Computed values

| crystal | system | theory | remark | result |
|---|---|---|---|---|
| α-cristobalite SiO2(101) slab bearing 4.9 single silanols (≡Si-OH) per square nanometer of surface | band of the C-C stretch of CH bonded to two C and Ru (mixed with the bend of CH bonded to two C and Ru; C-C stretch of CH2 bonded to two C; the higher in wavenumber of 2 such; one mode per cell) at the reacting site before the step O-Ru(EtCp)* + N2H4 → O-Ru(NHNH2)* + EtCpH (earlier: Ru(EtCp)(dmpd) binds at O-H and loses dmpd as Hdmpd; dmpd = 2,4-dimethylpentadienyl), simulation cell of 1.6 nm² | r2SCAN+rVV10 | - | average length of the stretching bonds 1.439 Å; longitudinal interatomic force constant (Cartesian IFC) of the bond 26.6 eV/Å²; relative contribution of the named vibration to the band 32 % |
| OH/NH-terminated β-Si3N4(0001) (6.0 OH nm⁻², 6.0 NH nm⁻²) | band of the antisymmetric Si-O stretch of O bonded to two Si (one mode per cell) at the reacting site after the step O-H* + SiMe3(NMe2) → O-SiMe3* + HNMe2, simulation cell of 1.5 nm² | rev-vdW-DF2 | the product may have lower forms | average length of the stretching bonds 1.654 Å |